DFT results

Q: What does DFT (r2SCAN) give for tetragonal SrAu₂Zn₂ (space group I4/mmm, tetragonal)?
A: The formation energy is -0.52 eV per atom.

Task: estimate the r²SCAN+U+rVV10 result for monoclinic InTi₂Cl₆ (space group C2/m, monoclinic).
Answer: formation energy -1.66 eV per atom

Task: estimate the HSE06+D3 result for monoclinic FrAlHBr₃ (space group P2₁/c, monoclinic).
Answer: formation energy -1.27 eV per atom

Q: What does r²SCAN+D4 give for rhombohedral LaWN₃ (space group R3c, rhombohedral)?
A: The formation energy is -1.29 eV per atom.

Q: What does DFT (r2SCAN) give for rhombohedral RbNaAu₅ (space group R3̄m, rhombohedral)?
A: The formation energy is -0.22 eV per atom.

Task: estimate the DFT (r2SCAN) result for hexagonal TaNF (space group P6₃/mmc, hexagonal).
Answer: formation energy -2.07 eV per atom

Q: What does DFT (r2SCAN) give for tetragonal Ti₂TaCo₆Ge₃ (space group I4/mmm, tetragonal)?
A: The formation energy is -0.31 eV per atom.

Q: What does DFT (r2SCAN) give for Mn3Ac2O9 (space group P-3m1)?
A: The formation energy is -2.60 eV per atom.

Q: What does DFT (r2SCAN) give for WB4 (space group P63/mmc)?
A: The formation energy is -0.24 eV per atom.

Q: What does DFT (PBE) give for chalcopyrite AgInS₂?
A: The formation energy is -0.44 eV per atom.

Q: What does DFT (PBE) give for rhombohedral CdPtF₆ (space group R3̄, rhombohedral)?
A: The formation energy is -1.69 eV per atom.

Task: estimate the DFT (r2SCAN) result for orthorhombic Li₄Sn (space group Imma, orthorhombic).
Answer: formation energy -0.31 eV per atom